{"compound": "monoclinic hafnium trisulphide (HfS3)", "space_group": "P21/m", "system": "+4.5% biaxial strain in the (001) plane, other dimensions held", "method": "PBE+D3(BJ)", "me* [mₑ]": 0.68}
{"compound": "ordered In0.375Ga0.625Se", "system": "2D sheet, +1% biaxial strain in its plane", "method": "DFT-PBE", "me* [mₑ]": 0.16}